{"compound": "Zr-Cu-Sn compound ZrCuSn", "space_group": "P6_3mc", "system": "(11-20) slab, slab thickness = 6.6 Å", "method": "r2SCAN", "work function [eV]": 4.25}
{"compound": "Ta-Co-Al compound TaCo6Al5", "space_group": "Cmmm", "system": "neutral vacancy on the Co sublattice (8-fold site), 36-atom supercell", "method": "HSE06", "density of states within about 0.4 eV of the Fermi level [states/eV per atom]": 0.287, "spin polarisation near the Fermi level [%]": 6.67, "net spin moment of the cell [μB]": 12.06, "largest spin moment on one atom [μB]": 1.140}
{"compound": "Ru3CuAl4", "space_group": "P4/mmm", "system": "Zn substituting for Al, 12.5% Zn", "method": "r2SCAN", "lattice constant a [Å]": 4.186, "lattice constant c [Å]": 6.010, "mean distance from the doped site to its 14 nearest neighbours [Å]": 2.752, "change in volume per atom [%]": -0.026}
{"compound": "Hf2Sb", "space_group": "I4/mmm", "method": "PBEsol", "density of states within about 0.2 eV of the Fermi level [states/eV per atom]": 0.820, "mean Fermi velocity [10⁵ m/s]": 3.365}